DFT results

Within SevenNet-l3i5 (machine-learned potential), monoclinic Sn4PbMgSe6 [P2/m, No. 10] (shear strain of +3.6% between the [001] and [010] directions) is found to have a strain energy per atom of 3.374 meV/atom and a shear component of the stress tensor of 1.106 GPa.